{"formula": "V₃O₄F₂", "sg": "P1̄, no. 2", "xc": "r2SCAN+U", "E_VBM − E_VBM(opposite spin) [eV]": 2.25, "opposite-spin conduction band edge above the CBM [eV]": 1.30}
{"formula": "YZnGa₂Al", "sg": "I4̄m2, no. 119", "xc": "DFT-r2SCAN", "Al quadrupolar coupling constant CQ (absolute value) [MHz]": 4.86, "Al NQR frequency ν_NQR (highest line) [MHz]": 1.46}
{"formula": "CaPtCuGa₂", "sg": "P4/nmm, no. 129", "xc": "DFT-r2SCAN", "nearest-neighbour Cu–Ga distance [angstrom]": 2.43, "nearest-neighbour Pt–Ga distance [angstrom]": 2.47, "nearest-neighbour Ca–Cu distance [angstrom]": 3.23}
{"formula": "La₇ScAl₈O₂₄", "sg": "Pm3̄m, no. 221", "xc": "DFT-r2SCAN", "occupation n_5d per La atom": 1.1, "VBM-referenced center of mass of the occupied La 5d partial DOS [eV]": -2.76, "occupation n_4f per La atom": 0.2, "VBM-referenced center of mass of the occupied La 4f partial DOS [eV]": -1.72, "occupation n_3d per Sc atom": 1.1, "VBM-referenced center of mass of the occupied Sc 3d partial DOS [eV]": -2.22}
{"formula": "scheelite-type SrMoO4", "sg": "I41/a", "xc": "DFT-HSE06", "theoretical E_gap [eV]": 5.25}
{"formula": "CsK₂BO₃", "sg": "Pmmn, no. 59", "xc": "DFT-r2SCAN", "electron effective mass [m_e]": 0.48}
{"formula": "MnGeS₃", "sg": "P2₁/c, no. 14", "xc": "r2SCAN+rVV10", "mean Mn Bader volume [Å^3]": 13.3, "mean Ge Bader volume [Å^3]": 12.7, "mean S Bader volume [Å^3]": 30.0}
{"formula": "Fe₅Pt₆Al", "sg": "Cmmm, no. 65", "xc": "DFT-r2SCAN", "E_f [eV/atom]": -0.46}
{"formula": "Pr₂Zn₅Pb", "sg": "Cmcm, no. 63", "xc": "DFT-r2SCAN", "average QTAIM charge of Pr [e]": 1.45, "average QTAIM charge of Zn [e]": -0.34, "average QTAIM charge of Pb [e]": -1.18}
{"formula": "Sc₅HfRu₆", "sg": "Immm, no. 71", "xc": "DFT-r2SCAN", "nearest-neighbour Hf–Ru distance [angstrom]": 2.75, "nearest-neighbour Sc–Ru distance [angstrom]": 2.76}
{"formula": "PbMnF₆", "sg": "Fm3̄m, no. 225", "xc": "r2SCAN+U", "volume per atom [Å3/atom]": 19.0}
{"formula": "NaZnCrF₆", "sg": "P3̄1c, no. 163", "xc": "DFT-HSE06", "theoretical E_gap [eV]": 6.01}
{"formula": "Ba₂Pd₄GaSn", "sg": "P3̄m1, no. 164", "xc": "DFT-r2SCAN", "K0 [GPa]": 59}
{"formula": "YPd2Cu3", "sg": "P6/mmm", "xc": "DFT-r2SCAN", "N_4d(EF) of Y in states/(eV·Y atom)": 0.46, "N_4d(EF) of Pd in states/(eV·Pd atom)": 0.11, "N_3d(EF) of Cu in states/(eV·Cu atom)": 0.096}
{"formula": "Zr₃Bi", "sg": "P2₁/m, no. 11", "xc": "DFT-r2SCAN", "product of resistivity and electron mean free path along the least favourable axis [×10⁻¹⁶ Ω m²]": 36.4}
{"formula": "CsNaSiF₆", "sg": "P312, no. 149", "xc": "DFT-r2SCAN", "Na quadrupolar coupling constant CQ (absolute value) [MHz]": 2.97, "Na NQR frequency ν_NQR (highest line) [MHz]": 1.49, "electric field gradient (EFG) Vzz at silicon nuclei [×10²¹ V/m²]": 0.045, "silicon electric field gradient (EFG) asymmetry parameter": 0.00, "electric field gradient (EFG) Vzz at fluorine nuclei [×10²¹ V/m²]": 11.7, "fluorine electric field gradient (EFG) asymmetry parameter": 0.06}
{"formula": "C₆H₇BrO₃", "sg": "P2₁2₁2₁, no. 19", "xc": "r2SCAN+rVV10 shifted to the HSE06 gap", "RI (long-wavelength limit)": 1.71, "high-frequency relative permittivity": 2.93, "RI at 589 nm": 1.74, "long-wavelength Δn": 0.128, "589 nm birefringence": 0.142, "Abbe number": 41}
{"formula": "Na₂MgPuCl₈", "sg": "P2/m, no. 10", "xc": "DFT-HSE06", "theoretical E_gap [eV]": 2.07}
{"formula": "YMg₂Ga", "sg": "P4/mmm, no. 123", "xc": "DFT-r2SCAN", "dip position in the reflection spectrum [nm]": 640, "reflectance at the dip [%]": 56}
{"formula": "Pt₄Sn₅", "sg": "P6₃/mmc, no. 194", "xc": "DFT-r2SCAN", "imaginary part of the interband dielectric function at 0.5 eV": 47, "imaginary part of the interband dielectric function at 0.75 eV": 42, "imaginary part of the interband dielectric function at 1 eV": 32, "imaginary part of the interband dielectric function at 1.25 eV": 22, "imaginary part of the interband dielectric function at 1.5 eV": 19, "imaginary part of the interband dielectric function at 2 eV": 15}
{"formula": "Ti₂Si₂AsSe", "sg": "P4mm, no. 99", "xc": "DFT-r2SCAN", "average QTAIM charge of Ti [e]": 1.44, "average QTAIM charge of Si [e]": -0.52, "average QTAIM charge of As [e]": -0.90, "average QTAIM charge of Se [e]": -0.95}
{"formula": "La₃GaSe₆", "sg": "Cmc2₁, no. 36", "xc": "r2SCAN+rVV10", "occupation n_4p per Se atom": 4.6, "VBM-referenced center of mass of the occupied Se 4p partial DOS [eV]": -1.71}
{"formula": "YbMnO₄", "sg": "I4₁/amd, no. 141", "xc": "r2SCAN+U", "nearest-neighbour Mn–O distance [angstrom]": 1.68, "nearest-neighbour Yb–O distance [angstrom]": 2.27}
{"formula": "PdSn₄", "sg": "Ccce, no. 68", "xc": "DFT-r2SCAN", "imaginary part of the interband dielectric function at 3 eV": 15, "imaginary part of the interband dielectric function at 5 eV": 4.8}
{"formula": "Ca₂H₃B₅O₁₁", "sg": "C2, no. 5", "xc": "DFT-r2SCAN", "E_f [eV/atom]": -2.50}
{"formula": "Pd₅B", "sg": "Cm, no. 8", "xc": "DFT-r2SCAN", "rigidity modulus [GPa]": 49.0, "Young's modulus E [GPa]": 134, "Poisson ratio": 0.37, "mass per unit volume [g cm⁻³]": 11, "bulk modulus [GPa]": 177, "elastic anisotropy (universal index)": 1.5}
{"formula": "La2Mg4NiPd", "sg": "Amm2", "xc": "DFT-r2SCAN", "elastic tensor component C44 [GPa]": 15.9, "elastic tensor component C55 [GPa]": 32.9, "elastic tensor component C66 [GPa]": 47.0}
{"formula": "LaMg₂", "sg": "P6/mmm, no. 191", "xc": "DFT-r2SCAN", "occupation n_5d per La atom": 3.0, "occupied La 5d band center relative to the Fermi level [eV]": -1.30, "occupation n_4f per La atom": 0.1, "occupied La 4f band center relative to the Fermi level [eV]": -0.61}
{"formula": "YPt2Zn2", "sg": "P21/m", "xc": "DFT-r2SCAN", "D(EF) with spin-orbit interaction [per eV per atom]": 0.39, "cohesive energy Ec including the spin-orbit interaction [eV/atom]": 4.29}
{"formula": "Pu₄C₂Cl₅", "sg": "Immm, no. 71", "xc": "DFT-r2SCAN", "total spin magnetic moment with spin-orbit coupling [μB per formula unit]": 10.51}
{"formula": "Pb(NH₃)₂F₂", "sg": "C2/m, no. 12", "xc": "r2SCAN+rVV10", "occupation n_1s per H atom": 0.4, "VBM-referenced center of mass of the occupied H 1s partial DOS [eV]": -6.52, "occupation n_2p per F atom": 5.7, "VBM-referenced center of mass of the occupied F 2p partial DOS [eV]": -3.24}
{"formula": "tetragonal Al₂S₃", "xc": "DFT-r2SCAN", "electron effective mass [m_e]": 0.40}